| compound | space group | theory | remark | result |
|---|---|---|---|---|
| monoclinic Ge1 Hf1 O6 Zn2 | P2₁/c | HSE06 | - | calculated Eg (direct) 4.37 eV; density 6.32 g/cc |
| rhombohedral N3 Nb1 Zr1 | R3c | AFQMC on cohesion (with the RPA's size correction) | - | cohesive energy from auxiliary-field quantum Monte Carlo 6.90 eV/atom; relative correlation contribution to the cohesive energy 47 % |
| orthorhombic As1 W1 | Pnma | r2SCAN+rVV10 | - | density 13.28 g/cc; atomization energy per atom 5.72 eV/atom; N(EF) 0.379 per eV per atom |
| cubic Bi1 Fe1 Zr1 | F-43m | r2SCAN | - | elastic shear modulus 57 GPa; E-modulus 142 GPa |
| orthorhombic Ca3 Ga1 La1 Sb4 | Pca2₁ | r2SCAN | - | ΔHf -1.10 eV/atom |
| rhombohedral Ge2 Y1 Zn4 | R-3m | r2SCAN | - | density 6.70 g/cc; energy above the convex hull of competing phases 179 meV/atom; atomization energy per atom 2.72 eV/atom; N(EF) 0.27 per eV per atom |
| tetragonal Al2 Fe4 Mn4 Nb2 Sc1 Zr2 | I-4 | r2SCAN | - | ΔHf -0.17 eV/atom |
| rhombohedral Co3 Cu1 Ni3 | R-3m | r2SCAN | the magnetic order is undecided | highest magnetic moment on any atom 1.99 Bohr magnetons; saturation magnetisation μ_0M_s 0.00 T; absolute spin polarisation at the Fermi level 0.00 %; E(lowest non-FM order) − E(FM) 0.0 meV per magnetic atom |